Compound, Space group, Case, Theory, Remark, Result
Al2MnTe4, Fmm2, -0.8% biaxial strain in the (001) plane, DFT (PBE), -, net magnetization 0.00 Bohr magnetons per atom
Cd2Mg3S3Se3Zn, Cm, -, DFT (PBE), -, average electron effective mass 0.17 m_e
AuInS3, Cc, -, DFT (PBEsol), doubtful, directional harmonic mean hole mass ⟨1/m_h*⟩⁻¹ 1.413 m_e
Cd4S4SeZn, Cm, -1.2% uniaxial strain along [010], HSE06@PBE, -, computed direct band gap 1.895 eV
NiO2Zn, R-3m, -, rev-vdW-DF2, -, density of states within about 0.2 eV of the Fermi energy 0.480 states/eV per atom; spin polarisation in the vicinity of the Fermi level -49.17 %; maximum local spin moment 1.253 μB
MoReS2Se2, P-6m2, +1.6% biaxial strain in the (0001) plane, PBE+D3(BJ), -, computed energy gap 0.00 eV
Al4As3Sb, R3m, +2% biaxial strain in the (0001) plane, PET-OMAD-S (machine-learned potential), -, energy relative to the unstrained structure 7.692 meV per atom; average in-plane stress (σ_xx + σ_yy)/2 (tensile > 0) 2.443 GPa
HfSi2O6, C222, +1.8% shear strain between [100] and [010], PET-OMat-S (machine-learned potential), -, energy relative to the unstrained structure 0.326 meV per atom; shearing stress 0.365 GPa